DFT results

- amorphous In-Ga-Zn-O (In:Ga:Zn = 2:3:1), O vacancy with one H 3.0 Å away (charge 0; as H on metal; the missing O was bonded to 2 In, 1 Ga and 1 Zn; the metals nearest to the vacant site are In at 1.9 Å, In at 2.0 Å, In at 2.6 Å, In at 2.9 Å and In at 3.4 Å): HSE (remark: not checked against measurements; a learned potential made the glass; the structure isn't a minimum in HSE06) E(q) − [E(q+1) + E(q−1)]/2 (positive means charge state q is never stable) 1.44 eV
- hydroxylated wurtzite ZnO(0001) surface with 5.6 OH per nm² in bridge sites, Al atom (in C4H10AlO; bonded to O and C, and to 2 O of the surface) of the adsorbed product of the step O-H* + AlMe2(OiPr) → O-AlMe(OiPr)* + CH4, adsorbed at a surface density of 0.92 × 10¹⁴ per cm²: HSE06 ΔSCF on r²SCAN+rVV10 geometries (remark: not checked against measurements; the slab has an unscreened polarization field; the product may have lower forms) relative Al 2p3/2 binding energy (zero at Al bonded to O and 2 C in gas-phase Me2AlOiPr) -3.41 eV
- magnesium-doped HfO2 in the polar Pca2_1 phase, Mg on 6.25% of cation sites with compensating V_O on 3.12% of O sites, biaxially strained (+2%) (111) film, single Hf30Mg2O62 SQS, coherent polarization reversal, O-crossing path through Pbcm (cation planes traversed): GGA-PBEsol (remark: the same calculation in r2SCAN+rVV10 missed its lab check; real films switch at far lower fields) intrinsic coercive field from the maximum slope of the switching path, forward 23.1 MV/cm, intrinsic coercive field from the maximum slope of the switching path, backward 17.0 MV/cm
- bare β-Si3N4(0001), surface Si atom (bonded to 3 N, and to Si of the adsorbate; 0.1 Å below the adsorbate-free surface's top heavy atom) beside the adsorbed product of the step SiCl3* → SiCl2* + Cl* (earlier: Si2Cl6 dissociates at its bond to SiCl3; SiCl3 = trichlorosilyl), coverage 0.67 per nm²: HSE06 ΔSCF on r²SCAN+rVV10 geometries (remark: its lab check passed, but had no case like this; the surface is metastable, as it has a lower form; the product may have lower forms) Si 2p3/2 core ionization energy (relative to the vacuum level of the surface with no adsorbate, calibrated using one experimental peak) 107.15 eV, ΔEB(Si 2p3/2) relative to the substrate line 0.34 eV
- amorphous In-Ga-Zn-O (In:Ga:Zn = 1:2:1), O atom (bonded to 1 In, 1 Ga and 1 Zn; 3.43 Å from the defect) at an O vacancy holding one H (charge -1; as H on metal; the missing O was bonded to 2 In and 1 Ga; nearest metals Zn at 1.6 Å, Ga at 1.7 Å, In at 2.3 Å, In at 2.5 Å and In at 3.7 Å): r²SCAN (remark: not checked against measurements; a learned potential made the glass; metals trap two of the electrons, and in HSE06 such forms are almost never as stable as charge +1; without the cell's charged background, about 0.2 eV higher per unit of positive charge; with the core hole its sign may differ) initial-state O 1s core-level shift (CLS) from the mean O binding energy in the defect-free film -0.47 eV, O 1s binding energy shift without final-state effects, relative to the same atom in the absence of the defect -0.32 eV
- Ti (P63/mmc), dissolved Rh: optB86b-vdW on r²SCAN geometries (remark: the same calculation in r2SCAN missed its lab check on differences between solutes; this route is in doubt) equilibrium vacancy-mechanism diffusion activation energy Q, measured from its lowest-energy site 2.65 eV
- clean monoclinic HfO2 (-111) surface, reaction ZnEt2 → ZnEt* + Et* (dissociative adsorption), simulation cell of area 1.31 nm²: r²SCAN+rVV10 (remark: this method missed its lab check on barriers; a higher saddle may lie on the way; a lower path may exist) reaction barrier with respect to the adsorbed initial state 0.72 eV, ΔETS (vs. separated reactants) -0.95 eV, Ea (reverse) 0.11 eV, overall barrier Eb (biggest climb from any state to a downstream state in the energy diagram) 0.72 eV
- the reaction NH3* + F* → NH2* + HF* on Ru(0001) precovered with 11.8 F per nm², 1.02 nm² cell: rev-vdW-DF2 transition-state N–H bond length for the bond being broken 1.72 angstrom, d(H–F) at the transition state for the incipient bond 0.96 angstrom, magnitude of the imaginary vibrational wavenumber at the saddle point, slab kept rigid 36 cm^-1, net QTAIM charge on the adsorbate in the transition state -0.13 e, ZPVE correction to the forward barrier height -0.11 eV
- monoclinic ZrO2 (P2_1/c), ruthenium incorporated on the zirconium sublattice, charge +2, spin 1, about C1 symmetry, nucleus: O with 1 Ru at 2.03 Å and 3 Zr at 2.23 to 2.40 Å, 2.03 Å from the atom with the most spin: HSE (remark: the ground state is unsure) principal component of A(¹⁷O) with the smallest absolute value 5.30 MHz, oxygen-17 hyperfine interaction tensor eigenvalue with the middle absolute value -5.35 MHz, largest-magnitude principal value of the ¹⁷O hyperfine tensor -16.0 MHz, A_iso^core(¹⁷O) 4.99 MHz
- amorphous In-Ga-Zn oxide (In:Ga:Zn = 2:1:1), O atom (bonded to 1 In, 1 Ga and 1 Zn; to 1 In, 1 Ga and 2 Zn without the defect; 2.92 Å from the defect) at an O vacancy (charge +2; the missing O was bonded to 1 In, 2 Ga and 1 Zn; nearest metals Ga at 2.1 Å, Ga at 2.3 Å, In at 2.7 Å, Ga at 3.0 Å and Zn at 3.0 Å): HSE06 on r²SCAN geometries (remark: such values missed their lab check; a learned potential made the glass; includes a lasting rearrangement of the glass) ¹⁷O quadrupolar coupling constant C_Q 2.60 MHz
- interstitial nitrogen just below the aluminum-terminated (100) surface of NiAl, 7 N* per cell, areal density 10.6 nm⁻², weakest-binding one moved to its minimum-energy site in the first 2.15 Å under the surface, other N* staying adsorbed: BEEF-vdW on rescaled rev-vdW-DF2 geometries (remark: the same calculation in rev-vdW-DF2 missed its lab check on pure metals; metastable, as a structure with another adatom moved lies lower) relative energy (on-surface nitrogen taken as zero) 3.01 eV
- amorphous gallium zinc oxide with an atomic Ga:Zn ratio of 2:1, O atom (bonded to 2 Ga and 2 Zn; 2.82 Å from the defect) at an O vacancy (charge +2; the missing O was bonded to 2 Ga and 1 Zn; nearest metals Zn at 2.4 Å, Ga at 2.5 Å, Ga at 2.8 Å, Ga at 2.9 Å and Zn at 3.3 Å): r²SCAN (remark: such values missed their lab check; a learned potential made the glass) ¹⁷O quadrupolar coupling constant C_Q -2.30 MHz, EFG asymmetry parameter η 0.18
- Σ7 (321) symmetric tilt boundary about [-111] in CsCl-type RuAl with tungsten in place of aluminum, areal solute density 1.0 atoms/nm²: RPBE (remark: not checked against measurements; the solute's site lies off the boundary plane) lowest segregation energy relative to the same kind of site in bulk RuAl (negative if bound) 0.19 eV
- missing O atom near the interface of amorphous La2O3 with amorphous SiO2, interface 2, depth 3.3 Å into a-SiO2, 2 silicon neighbors: HSE (remark: one site in one model; a metastable level; a nearby site is lower; a lower state of another sort isn't counted; this method missed its lab check; includes rebonding) vertical transition level relative to the a-La2O3 valence band maximum, q = +2 → +1 3.93 eV, ionic relaxation energy in charge state +1 after a vertical transition from charge state +2 2.30 eV, ΔQ (+2/+1) 3.7 amu^½ Å
- H/Ge(100)-(2×1) at 1 ML coverage (one H on each dimerized Ge), band of the rock of CH3 bonded to N (mixed with the antisymmetric N-C stretch of CH3 bonded to N; the 3rd highest in wavenumber of 3 such; one mode per cell) at the reacting site after the step Ge-H* + SiMe3(NMe2) → Ge-NMe2* + SiHMe3, simulation cell of 1.3 nm²: r²SCAN+rVV10 (remark: not checked against measurements; the product may have lower forms) out-of-plane IR intensity per cell 0.6 km/mol
- TiSi2 (Cmcm), dissolved Fe, rich limits set by the pure elements or spontaneous vacancies, ignoring other compounds: RPBE on r²SCAN geometries (remark: not checked against measurements; this route is in doubt) Ti-rich equilibrium activation enthalpy of interstitial diffusion, with its most stable site as the zero of energy 3.94 eV, Si-rich equilibrium activation enthalpy of interstitial diffusion, with its most stable site as the zero of energy 3.71 eV
- zircon-type ZrSiO4, lanthanum incorporated on the zirconium sublattice adjacent to a vacant oxygen site, charge -1, atom: Si with 3 O at 1.67 to 1.69 Å, 1.5 Å from the defect: HSE06 ΔSCF on r²SCAN geometries (remark: such values missed their lab check; the frozen core may make Si's shifts 10 to 20% too large) EB(Si 2p) − EB(Si 2p, perfect crystal) -1.53 eV
- the reaction Mo((CH3)3CN)2(N(CH3)2)2* → Mo(CH3C(CH2)(CH3)N)((CH3)3CN)(N(CH3)2)2* + H* on Mo(110) precovered with 24.0 B per nm², 1.75 nm² cell: harmonic transition-state theory on optB88-vdW//rev-vdW-DF2 (remark: the same calculation in rev-vdW-DF2 missed its lab check on clean surfaces' barriers; the barrier may be far too high, as the path may not begin at the reactant's lowest pose; the search may have missed a lower arrangement of the layer; may be too fast, as any rise to the separated fragments isn't counted) log10 k_fwd (s⁻¹) at 200 °C -10.1, log10 k_fwd (s⁻¹) at 300 °C -6.4, log10 k_fwd (s⁻¹) at 400 °C -3.8
- layered hexagonal (held flat) BeO with Mg on 50% of the cation sites, stress-free, one quasi-random Be24Mg24O48 cell: HSE06 on r²SCAN+rVV10 geometries (remark: not checked against measurements) ΔE_VBM with respect to the wurtzite phase (aligned at anion sites) 0.65 eV, ΔCBM vs. wurtzite, anion alignment -0.23 eV
- B1 N1 (F-43m), recoil event initiated on the nitrogen sublattice, PKA bonded to 4 B, 184-atom supercell, 0 K, recoil along [0.17 -1 0.01], 48° from the direction to a bonded neighbor, impact parameter 0.6 Å relative to the N atom 3.6 Å ahead: r²SCAN molecular dynamics (remark: not checked against measurements; from the kinematics of one head-on collision with a free atom) E_min of Xe ions to transfer Ed (any surviving defect) 81.5 eV, electron beam energy threshold for any lasting displacement damage 157 keV
- freestanding (100)-oriented ZrO2 thin film 6 cation layers thick, cut from the ferroelectric orthorhombic Pca2_1 phase, c-polar, 1×2 surface cell (51 Å²), clean faces, 1 Mg_Zr + 1 V_O, in the middle of the film: r²SCAN+rVV10 (remark: not checked against measurements; the doped film is only metastable) average ECN of Mg 4.8, average bond length around magnesium 2.052 angstrom, ⟨q_Bader⟩ of Mg 1.70 e, minimum distance between Mg and the oxygen vacancy 2.37 angstrom, average change in host bond vectors far from the dopant sites 0.09 angstrom
- aqueous-phase oxidation of GeH(OH)2-SiH3 (a model cluster for SiGe) with H2SO5 at the Ge-Si bond, stepwise oxidation mechanism, with 3 additional explicit waters, etchant as a preformed complex at 1 M: r²SCAN-D4/SMD//B3LYP-D4 (remark: this method missed its lab check; the change with temperature is unreliable; ωB97M-V's barriers for Ge and SiGe are far above those from measured etch rates) log10 of the per-bond transition state theory rate in s⁻¹ at 80 °C with 1 M preformed etchant complex 1.4, log10 of the per-bond transition state theory rate in s⁻¹ at 130 °C with 1 M preformed etchant complex 1.6
- amorphous In-Ga-Zn-O (In:Ga:Zn = 3:1:2), O vacancy with one H 2.2 Å away (charge 0; as H on metal; the missing O was bonded to 2 In and 1 Ga; the metals nearest to the vacant site are Ga at 1.7 Å, In at 2.0 Å, In at 2.4 Å, Ga at 3.4 Å and Zn at 3.5 Å): HSE (remark: not checked against measurements; a learned potential made the glass) E(q) − [E(q+1) + E(q−1)]/2 (positive means charge state q is never stable) 0.95 eV
- amorphous-phase Ga2O3, O atom (neighbours Ga at 1.87 Å (which has 4 O), Ga at 1.87 Å (4 O), Ga at 2.10 Å (4 O); 2.22 Å from the defect) at an O vacancy holding one H (charge -1; as H on metal; the missing O was bonded to 3 Ga; nearest metals Ga at 2.0 Å, Ga at 2.0 Å, Ga at 2.6 Å, Ga at 2.7 Å and Ga at 3.0 Å): HSE06 on r²SCAN geometries (remark: such values missed their lab check; a learned potential made the glass; metals trap two of the electrons; the sign means little, as η is near 1) ¹⁷O quadrupolar coupling constant C_Q -5.45 MHz, EFG asymmetry parameter η 1